Simulation summary

According to RPBE, monoclinic MnSb4 in C2/m has a total magnetic moment per atom of 0.5 μ_B/atom. According to DFT (PBEsol), a slab model of the (110) surface of Fe (approx. thickness 11 Å, Ir instead of the outermost Fe) (remark: doubtful) has a total magnetic moment per atom of 0.3 μ_B/atom. At the DFT (PBE) level, the (001) surface of MoCrSiGe in P21 (14.5 Å film) shows a total magnetic moment per atom of 0.3 μ_B/atom. At the DFT (PBE) level, a (111) slab of cubic Mn3Ge in Pm-3m (film thickness 8.3 Å) shows a total magnetic moment per atom of 1.4 μ_B/atom. At the DFT (r2SCAN) level, a slab model of the (110) surface of NiPd (≈8-Å-thick layer, film plane {100} in the underlying cubic frame, outermost Ni exchanged for Co) shows a total magnetic moment per atom of 0.9 μ_B/atom. According to r2SCAN+rVV10, a 2D form of monoclinic VSnS3Se in P2_1/m (1-layer-thick film) has a total magnetic moment per atom of 0.2 μ_B/atom. According to DFT (PBEsol), a (110) slab of full-Heusler Co2MnSi (film thickness 3.9 Å) has a total magnetic moment per atom of 1.1 μ_B/atom. According to DFT (PBEsol), orthorhombic MnFe2Co3P3 in Amm2 has a total magnetic moment per atom of 0.8 μ_B/atom. According to DFT (PBEsol), a (101) slab of tetragonal RbFe2As2 in I4/mmm (film thickness 7.2 Å) (remark: doubtful) has a total magnetic moment per atom of 0.6 μ_B/atom. According to DFT (PBE), the (001) surface of Pd2Ni3 in C2/m (10.9 Å film) has a total magnetic moment per atom of 0.6 μ_B/atom. According to DFT (PBE), hexagonal CoCu in P-6m2 has a total magnetic moment per atom of 0.8 μ_B/atom. According to DFT (r2SCAN), the (001) surface of InVO3 in Pnma (10.4 Å film) has a total magnetic moment per atom of 0.3 μ_B/atom. According to DFT (PBE), a (110) slab of monoclinic NaCr2S4 in P2/m (film thickness 11.9 Å) has a total magnetic moment per atom of 0.7 μ_B/atom. At the DFT (PBE) level, a slab model of the (111) surface of La2MnGa6 (~10 Å thick, indexed on the ordered crystal's axes, outermost Ga replaced by Cd) shows a total magnetic moment per atom of 0.3 μ_B/atom. At the DFT (PBEsol) level, a (11-20) slab of rhombohedral CdCrSe2 in R3m (film thickness 8.3 Å) shows a total magnetic moment per atom of 1.0 μ_B/atom. According to RPBE, the (110) surface of Mn2CdSi in P4/mmm (5.8 Å film) has a total magnetic moment per atom of 1.4 μ_B/atom.